1. trigonal Ga4 Li5 in P-3m1: phonons alone in r2SCAN, at 300 K electron MFP at 300 K from r²SCAN 17.1 nm
2. rhombohedral Pt1 Te1 in R-3m: r2SCAN+rVV10 maximum directional plasma frequency ωp,max 6.71 eV, in-plane averaged ωp 6.71 eV